Simulation summary

Hf6Zr3GeO20 in P-42m by HSE06 hybrid DFT → calculated band gap 5.9 eV
CoO$_3$Rb$_2$ in Cmce by HSE06 hybrid DFT → calculated band gap 3.1 eV
cubic Na$_3$SbSe$_4$ in I$\bar{4}$3m by r2SCAN+rVV10 → calculated band gap 1.4 eV
BiFNiO$_2$ in Cm by HSE06 hybrid DFT → calculated band gap 3.2 eV
AuCsKPb$_3$RbSn in Pmn2$_1$ by G0W0 with spin-orbit coupling → calculated band gap 1.1 eV
Ga$_5$NbRu$_6$ in Cmmm by r2SCAN meta-GGA → calculated band gap 0.0 eV
FeN$_6$Ta$_3$ in Ia$\bar{3}$ by r2SCAN meta-GGA → calculated band gap 0.1 eV
InO$_4$Ru in Pbcn by r2SCAN meta-GGA → calculated band gap 0.5 eV
PbCd3O2(OH)4F2 in P2/m by r2SCAN+rVV10 → calculated band gap 0.8 eV
cubic O$_3$SrTi in Pm$\bar{3}$m by HSE06 hybrid DFT → calculated band gap 3.3 eV [experimental value: band gap 3.2 eV (bulk)]
Cr$_4$FeNaS$_8$ in F$\bar{4}$3m by HSE06 hybrid DFT → calculated band gap 1.6 eV
Fe$_2$O$_9$W$_2$ in C2/c by r2SCAN+U → calculated band gap 2.4 eV